First-principles data

formula & symmetry & system & functional & result & lab value \\
\hline
InAlWO6 & P-31c & +3% biaxial strain in the (0001) plane & r2SCAN meta-GGA & lattice parameter along the a axis 5.132 angstrom; unit cell dimension c 8.928 angstrom; density ρ 6.877 g cm⁻³; mean nearest-neighbor separation 1.961 angstrom; minimum first-shell coordination distance d$_{min}$ of Al 1.929 angstrom; longest center-to-vertex distance in the Al coordination polyhedron 1.929 angstrom & - \\
ordered HfPtZn$_{0.5}$Hg$_{0.5}$ & C2/m, #12 & (001) biaxial strain, ε = +0.8% & r2SCAN meta-GGA & lattice parameter along the a axis 9.000 angstrom; unit cell dimension b 4.449 angstrom; unit cell dimension c 5.423 angstrom; density ρ 15.54 g cm⁻³; mean nearest-neighbor separation 2.725 angstrom; minimum first-shell coordination distance d$_{min}$ of Zn 2.710 angstrom & - \\
V$_{2}$AlC & R3m, #160 & - & r2SCAN meta-GGA & lattice parameter along the a axis 2.882 angstrom; unit cell dimension c 19.74 angstrom; density ρ 4.941 g cm⁻³; mean nearest-neighbor separation 2.186 angstrom & V2AlC (P63/mmc): density = 4.81 g/cm³ (polycrystal) \\
TaRu$_{5}$Si$_{4}$ & P4/mmm, #123 & - & r2SCAN meta-GGA & lattice parameter along the a axis 2.912 angstrom; unit cell dimension c 15.32 angstrom; density ρ 10.21 g cm⁻³; mean nearest-neighbor separation 2.515 angstrom; minimum first-shell coordination distance d$_{min}$ of Ru 2.457 angstrom; longest center-to-vertex distance in the Ru coordination polyhedron 2.912 angstrom & - \\
GaAlBSb3 & Cm & - & r2SCAN meta-GGA & lattice parameter along the a axis 7.167 angstrom; unit cell dimension b 4.140 angstrom; unit cell dimension c 10.30 angstrom; density ρ 5.140 g cm⁻³; mean nearest-neighbor separation 2.475 angstrom; mean bond length at the Ga site for 4-fold coordination 2.601 angstrom & - \\
SiC & P$\bar{6}$m2, #187 & -0.5% uniaxial deformation along [11$\bar{2}$0] & r2SCAN+rVV10 & lattice parameter along the a axis 3.079 angstrom; unit cell dimension c 6.829 angstrom; density ρ 2.384 g cm⁻³; mean nearest-neighbor separation 1.774 angstrom; minimum first-shell coordination distance d$_{min}$ of C 1.773 angstrom; longest center-to-vertex distance in the C coordination polyhedron 1.777 angstrom & unstrained SiC (moissanite (hexagonal), P63mc): density = 3.2 g/cm³ \\
ordered Ge$_{0.5}$Si$_{0.5}$C & R3m, #160 & under 20 GPa pressure & r2SCAN meta-GGA & lattice parameter along the a axis 3.060 angstrom; unit cell dimension c 15.70 angstrom; density ρ 4.880 g cm⁻³; mean nearest-neighbor separation 1.728 angstrom; minimum first-shell coordination distance d$_{min}$ of Ge 1.915 angstrom; longest center-to-vertex distance in the Ge coordination polyhedron 1.915 angstrom & - \\
ZnAlBO4 & I-4 & at 8 GPa & r2SCAN meta-GGA & lattice parameter along the a axis 4.442 angstrom; unit cell dimension c 6.843 angstrom; density ρ 4.111 g cm⁻³; mean nearest-neighbor separation 1.573 angstrom; minimum first-shell coordination distance d$_{min}$ of B 1.463 angstrom; longest center-to-vertex distance in the B coordination polyhedron 1.463 angstrom & - \\
ScTaO$_{4}$ & P2$_{1}$/c, #14 & - & HSE06 hybrid DFT & lattice parameter along the a axis 5.701 angstrom; unit cell dimension b 4.771 angstrom; unit cell dimension c 5.670 angstrom; density ρ 6.778 g cm⁻³; mean nearest-neighbor separation 1.986 angstrom; lattice parameter β (conventional cell) 112.9 degrees & - \\
CdBeSSe & P3m1, #156 & - & r2SCAN meta-GGA & lattice parameter along the a axis 3.855 angstrom; unit cell dimension c 19.71 angstrom; density ρ 4.564 g cm⁻³; mean nearest-neighbor separation 2.325 angstrom & - \\
Bi3SbS4Br4 & P1 & +2.4% biaxial strain in the (100) plane & r2SCAN+D3(BJ) & lattice parameter along the a axis 6.257 angstrom; unit cell dimension b 7.493 angstrom; unit cell dimension c 8.172 angstrom; density ρ 5.781 g cm⁻³; mean nearest-neighbor separation 2.701 angstrom; minimum first-shell coordination distance d$_{min}$ of Sb 2.472 angstrom & - \\
ordered Ba$_{0.5}$Ca$_{0.5}$S & P6$_{3}$/mmc, #194 & - & r2SCAN meta-GGA & lattice parameter along the a axis 4.219 angstrom; unit cell dimension c 14.31 angstrom; density ρ 3.636 g cm⁻³; mean nearest-neighbor separation 2.967 angstrom & - \\
In5P4Sb & Imm2 & -1.2% biaxial strain in the (100) plane & r2SCAN meta-GGA & lattice parameter along the a axis 4.302 angstrom; unit cell dimension b 21.10 angstrom; unit cell dimension c 5.950 angstrom; density ρ 5.042 g cm⁻³; mean nearest-neighbor separation 2.564 angstrom; minimum first-shell coordination distance d$_{min}$ of In 2.537 angstrom & - \\
TiMo$_{2}$SiC$_{4}$ & P3m1, #156 & - & r2SCAN meta-GGA & lattice parameter along the a axis 3.313 angstrom; unit cell dimension c 10.34 angstrom; density ρ 5.336 g cm⁻³; mean nearest-neighbor separation 1.977 angstrom & - \\
TiAuB & P-3m1 & - & r2SCAN meta-GGA & lattice parameter along the a axis 3.035 angstrom; unit cell dimension c 9.804 angstrom; density ρ 10.85 g cm⁻³; mean nearest-neighbor separation 2.285 angstrom & - \\
Ti$_{3}$S$_{3}$Se$_{2}$Te & R3, #146 & under 1 GPa pressure & r2SCAN+D3(BJ) & lattice parameter along the a axis 6.035 angstrom; unit cell dimension c 17.89 angstrom; density ρ 4.640 g cm⁻³; mean nearest-neighbor separation 2.468 angstrom; minimum first-shell coordination distance d$_{min}$ of Se 2.559 angstrom; longest center-to-vertex distance in the Se coordination polyhedron 2.559 angstrom & - \\